Computed values

InGaAlP3 in Imm2, (010)-oriented surface, 8.0 Å film by HSE06@PBE -> ionization energy 5.81 eV
fluorite cadmium fluoride, (111)-oriented surface, 15.6 Å film by revTPSS -> ionization energy 8.19 eV; vs measured: CdF2 (Fm-3m): ionisation energy = 11.7 eV (photoemission threshold, Ar-sputtered and annealed surface, UPS)